According to HSE06@PBE, Ge₂As₂Te₅ (No. 164) (+0.75% uniaxial strain along [11-20]) (remark: doubtful: the k-points may have missed a band edge, or a crossing of bands) has a calculated E_gap of 0.51 eV. According to GGA-PBE, WAg (No. 221) (at 4 GPa) has a calculated E_gap of 0.00 eV. According to DFT-LDA, Ti₅Sn₃ (No. 193) (+2.4% biaxial strain in the (0001) plane) has a calculated E_gap of 0.00 eV. According to GW (G0W0 from PBE), In₂GaP₃ (No. 44) (+1.6% uniaxial strain along [010]) has a calculated E_gap of 1.45 eV. At the GGA-PBEsol level, La2NiMnS6 (Fm-3m) (at 5 GPa) shows a calculated E_gap of 0.00 eV. According to r2SCAN+rVV10, CdI2-type SnSe₂ (at 8 GPa) has a calculated E_gap of 0.37 eV. Experimentally, SnSe2 (CdI2 type, P-3m1) at ambient pressure has a band gap of 0.97 eV (single crystal, 300 K, indirect, forbidden transitions, optical absorption edge). At the rev-vdW-DF2 level, Cu₂CdSnO₄ (No. 107) shows a calculated E_gap of 0.00 eV. According to DFT-LDA, a nanosheet of TlI has a calculated E_gap of 2.34 eV. According to GGA-PBE, Pb2Hg3S5 (I-4m2) (-1% biaxial strain in the (001) plane) has a calculated E_gap of 0.58 eV. At the GGA-PBEsol level, InGa₂P₃ (No. 119) (+0.75% biaxial strain in the (110) plane) shows a calculated E_gap of 1.06 eV. According to HSE06@PBE, a sheet of Sn2AsPCl2 has a calculated E_gap of 2.32 eV. According to PBE+SOC, SnPbGe₂ (No. 156) has a calculated E_gap of 0.00 eV.